Calculated properties

Calculations on NH3 on Cl-precovered Ru(0001) (5.9 Cl/nm²) (supercell area of 1.02 nm²) with rev-vdW-DF2 yield a minimum adsorbate–surface N–Ru distance of 2.19 angstrom and an intra-adsorbate N–H bond length of 1.03 angstrom.